CsGe$_{4}$Pt$_{4}$ (space group I4/m, No. 87); RPBE; ΔE$_{ads}$(CH$_{3}$) at the RPBE level 0.46 eV
Ho$_{2}$MgSi$_{2}$ (space group P4/mbm, No. 127), (001) surface, slab: large; RPBE; ΔE$_{ads}$(CH$_{3}$) at the RPBE level -0.11 eV